First-principles data

We ran PET-OMat-S (machine-learned potential) on C5PbSi4 [R3m, #160] ((0001)-plane biaxial strain: -2.4%) and found that its strain energy is 18.78 meV/atom and its mean biaxial stress (tension positive) is -11.10 GPa.
We ran DFT (LDA) on B2NSb [R3m, #160] (remark: doubtful: it includes the strain energy of another functional's geometry) and found that its E_f is 0.63 eV per atom.
When Se2Te2Zr5 [C2/m, #12] ((100)-plane biaxial strain: -1%) is calculated with DFT-PBE, the density of states within about 0.2 eV of the Fermi energy is 0.628 states/eV per atom, the strain energy is 1.690 meV/atom and the mean biaxial stress (tension positive) is -1.175 GPa.
In experiments on Al0.4Ga0.6Sb (alloy, F-43m), the band gap is 1.16 eV (300 K, cast ingot, p-type 8.6e17 to 2.8e18 cm-3, optical). We ran DFT-PBEsol on Ga3Al2Sb5 [C2] and found that its calculated lowest direct band-gap energy E_dir is 0.540 eV.
When AgC2Co6Ti [P4/mmm, #123] is calculated with DFT-PBEsol, the E_f is -0.07 eV per atom.
We ran DFT (LDA) on Mn2CoPd [P4/mmm] (remark: doubtful) and found that its net spin moment is 2.25 μB per atom.
When ordered MgS0.25Se0.75 [Cm, #8] is calculated with DFT-PBEsol, the volume is 25.2 Å3/atom.
When FePO3 [R3m] (-1.5% biaxial strain in the (0001) plane) is calculated with DFT-PBEsol, the maximum site-projected spin moment is 3.730 μB and the mean biaxial stress (tension positive) is -3.847 GPa.
When a 2D sheet of BiSbSe3 (in-plane strain: +2%, biaxial) is calculated with DFT-PBEsol (remark: without LO-TO splitting), the highest optical phonon frequency at Γ is 190 cm⁻¹.
We ran DFT-PBE on MgCo2O4 [Pmmn] (-1.2% biaxial strain in the (100) plane) and found that its CBM effective mass is 1.08 mₑ.
When CaO6PbTi2 [Pmm2, #25] is calculated with DFT-PBE, the density is 5.370 g/cm^3, the average nearest-neighbor distance is 1.973 Å, the length of lattice vector a is 3.750 Å, the lattice parameter b is 7.623 Å, the c is 4.748 Å and the average distance from the Ca site to its 8 nearest neighbors is 2.529 Å.
When Al2CuNi [P2/m, #10] ((001)-plane biaxial strain: +1%) is calculated with PET-OMat-S (machine-learned potential), the strain energy is 2.016 meV/atom and the mean biaxial stress (tension positive) is 2.425 GPa.